We ran rVV10 on a freestanding sheet of C2N2H5Cl (Cmc21) (3-layer stack) and found that its mean electron mass is 5.31 m_e.

When Rb2Li2ZnCdSe4 (C222) is calculated with PBEsol, the mean electron mass is 0.18 m_e.